Computed values

cyclo[CH(SiI3)CHCHCHCH](ads) on NiSi(111), Ni/Si-terminated by detailed balance with unit sticking on r²SCAN+rVV10//rev-vdW-DF2 (remark: the same calculation in rev-vdW-DF2 missed its lab check on binding energies) → log10(kd/s⁻¹) for desorption at 200 °C -4.8, log10(kd/s⁻¹) for desorption at 300 °C -0.5, log10(kd/s⁻¹) for desorption at 400 °C 2.6
monoclinic (P21/c) Hf0.5Zr0.5O2 with Nb on 12.5% of the cation sites and compensating vacancies on 3.12% of the cation sites, stress-free, one quasi-random Zr14Hf13Nb4O64 cell by hybrid DFT (HSE06) (remark: not checked against measurements) → shortest lattice parameter of the pseudocubic cell 5.120 Å, intermediate edge length of the pseudocubic cell 5.174 Å, longest pseudocubic axis 5.293 Å
perovskite-phase PbTiO3, epitaxial (001) film, in-plane biaxial strain of 0%, orthorhombic Amm2, pseudocubic a ≤ b by r²SCAN+rVV10 (remark: this method missed its lab check; the cell is polar, so this may be a frozen ferroelectric's response; r2SCAN+rVV10 missed a lab check of how strain shifts anatase's soft mode) → soft phonon frequency for polarization along a 39 cm⁻¹, soft-mode frequency (E ∥ b) 39 cm⁻¹, soft-mode frequency along the c axis 52 cm⁻¹, fraction of the a-axis ionic permittivity due to the soft mode 0.91, fractional soft-mode contribution to ε_ion along b 0.91, soft-mode dielectric strength normalised to the sum over all polar phonons (E ∥ c) 0.89
(1,3-cyclohexadiene)(methylcyclopentadienyl)iridium adsorbed on bare Ir(111), coverage 0.98 per nm², intact by rev-vdW-DF2 (remark: the same calculation in r2SCAN+rVV10 missed its lab check; partly dissociated, with a bond stretched by over 18%) → adsorption energy (negative if bound) -2.17 eV